Computed values

crystal & symmetry & system & functional & remark & result \\
\hline
SnSSe & P-3m1 & Ta substituting for Sn, under -0.8% of biaxial strain in the (0001) plane (on the ordered crystal's own axes), 25% Ta & PBE+D3(BJ) & doubtful: the moment doesn't fit the electron count, so bands are partly filled on this k-mesh & total spin magnetic moment of the cell 0.532 μ_B; largest local spin magnetic moment μ_spin 0.356 μ_B \\
NiFeB2 & - & (010) slab, about 7 Å thick (on the ordered crystal's own axes), with Mn for the outermost Fe & r2SCAN & doubtful & work function Φ 4.52 eV \\
monoclinic Ti8Si7Ge & P2/m & neutral silicon vacancy defect (VSi) (site 3 of 5), 32-atom cell, from the pure elements & PBE & - & ΔEf 1.95 eV \\
Pt3Sc2Si2 & - & (010) slab, about 13 Å thick, with La for the outermost Sc & PBEsol & - & DOS within ~0.2 eV of EF 0.386 states/eV per atom \\
PbSrCl4 & - & (11-20) slab, about 8 Å thick ({110} on the underlying cubic axes), with Ca for the outermost Pb & PBE0@PBE & - & E_vac − E_CBM 1.45 eV \\
(100)-oriented tetragonal NbNO surface & I4_1md & 3.9 Å film & PBEsol & - & IP 6.84 eV \\
(10-10)-oriented wurtzite zinc monoxide surface & P6_3mc & 5.6 Å film & PET-OMat-S+D3(BJ) (machine-learned potential) & - & specific surface energy 1.09 J m-2 \\
monoclinic Sn2HfSiO8 & C2 & - & PBE & - & average bond length from Si to its 4 closest atoms 1.643 Å; average bond length from Sn to its 4 closest atoms 1.955 Å \\